baddeleyite (zirconia), chlorine–fluorine defect pair (Cl_O–F_O), charge +1, spin 1/2, on the O site with 3 Zr at a mean 2.09 Å and the O site with 3 Zr at a mean 2.09 Å, about C1 symmetry, nucleus: Zr with 7 O at 2.05 to 2.28 Å, 3.18 Å from the atom with the most spin
functional: DFT-HSE06
remark: hardly checked against measurements for such a metal; much of the isotropic part may be the PAW potential's error; the isotropic part is numerically unsure by about 3 MHz; the orbital term is left out, and may be large; the isotropic part lacks core polarization
principal ⁹¹Zr hyperfine value (smallest in size): 12.0 MHz
principal ⁹¹Zr hyperfine value (middle in size): 20.9 MHz
principal ⁹¹Zr hyperfine value (largest in size): 26.5 MHz